First-principles data

Calculations on the complex formed by a substitutional N impurity at the O site and a H interstitial in ZnO (charge 0, atom: O with 4 Zn at 1.97 to 1.99 Å, 2.8 Å from the defect) with PBEsol ΔSCF on r²SCAN geometries (remark: such values missed their lab check) yield an O 1s core-level shift (CLS) referenced to the ideal bulk crystal of -0.08 eV.